Simulation summary

CrSBr (chromium sulfide bromide), two-dimensional structure, uniaxial ΔL/L0 = +2.4% along the in-plane direction orthogonal to a shortest lattice vector
functional: PBE
conduction band minimum below the vacuum level: 5.5 eV

Ga2TeS (R-3m)
functional: PBEsol
density of states N(E) averaged over approximately EF ± 0.2 eV: 0.416 states/eV per atom
mean magnitude of the group velocity on the Fermi surface: 8.641 10⁵ m/s

Pt2Pd2GeSi3 (Pm)
functional: PBE
density of states N(E) averaged over approximately EF ± 0.2 eV: 0.255 states/eV per atom

HfNbN2 (P-6)
functional: PET-OMat-S (machine-learned potential)
single-crystal elastic constant C44: 150.1 GPa
Voigt-Reuss-Hill Poisson ratio ν_VRH: 0.261
longitudinal wave speed cL in a polycrystal: 6.618 km/s
transverse wave speed cT in a polycrystalline solid: 3.763 km/s
Debye temperature from elastic constants: 540.8 K